DFT results

Within optB88-vdW, GaCu₃ (Pm3̄m, no. 221) is found to have a density of states within about 0.2 eV of the Fermi level of 0.300 states/eV per atom and a mean Fermi velocity of 10.70 10⁵ m/s.
Within BEEF-vdW, Sn₂Hf (I4/mmm, no. 139) is found to have a density of states within about 0.2 eV of the Fermi level of 0.885 states/eV per atom, a mean Fermi velocity of 5.054 10⁵ m/s, a Drude plasma energy (mean over directions) of 5.817 eV, a Drude plasma energy (in the basal plane) of 5.879 eV, a Drude plasma energy (along c) of 5.693 eV and a resistivity times mean free path, ρλ (mean over directions) of 9.598 10⁻¹⁶ Ω m².
Within OFR2, ZnPtLa (P6̄m2, no. 187) is found to have a density of states within about 0.2 eV of the Fermi level of 0.644 states/eV per atom and a mean Fermi velocity of 4.657 10⁵ m/s.
Within r2SCAN, Pt₂HfCa (P4/mmm, no. 123) (on the lattice of CaHfNi2) is found to have a density of states within about 0.2 eV of the Fermi level of 0.448 states/eV per atom, a mean Fermi velocity of 6.963 10⁵ m/s, a Drude plasma energy (mean over directions) of 6.139 eV, a Drude plasma energy (in the basal plane) of 6.259 eV, a Drude plasma energy (along c) of 5.891 eV and a resistivity times mean free path, ρλ (mean over directions) of 10.41 10⁻¹⁶ Ω m².
Sn₅Si₂C (P3m1, no. 156) (at 4 GPa) was studied in r2SCAN, where its density of states within about 0.2 eV of the Fermi level equals 0.184 states/eV per atom.
Within HSE12s, Al₂PdIr₂FeTi₂ (P4̄m2, no. 115) (-2% biaxial strain in the (001) plane) is found to have a density of states within about 0.2 eV of the Fermi level of 0.305 states/eV per atom, a spin polarisation near the Fermi level of 17.07 % and a largest spin moment on one atom of 2.958 μB.
Within PBEsol+SOC, V2Co3 (I4/mmm) is found to have a density of states within about 0.2 eV of the Fermi level of 1.020 states/eV per atom, a largest spin moment on one atom of 1.158 μB and a largest orbital moment on one atom, in size of 0.051 μB.
Within r2SCAN, Zr₂S (P6₃/mmc, no. 194) is found to have a density of states within about 0.2 eV of the Fermi level of 0.386 states/eV per atom.
Within sX-LDA, ScLa₃O (Pm3̄m, no. 221) is found to have a density of states within about 0.2 eV of the Fermi level of 0.719 states/eV per atom.
Within LDA, VNb6In (Pm-3) is found to have a density of states within about 0.2 eV of the Fermi level of 1.060 states/eV per atom.
Within LDA, alpha-ThSi2-type LaGe₂ (+1.5% uniaxial strain along [001], other dimensions held) (remark: doubtful) is found to have a density of states within about 0.2 eV of the Fermi level of 0.393 states/eV per atom.
Within HSE06, CrB-type CaSi (-3% uniaxial strain along [100], other dimensions held) is found to have a density of states within about 0.2 eV of the Fermi level of 0.332 states/eV per atom, a mean Fermi velocity of 4.637 10⁵ m/s, an energy relative to the unstrained cell of 7.222 meV/atom and a uniaxial stress, positive in tension of -3.313 GPa.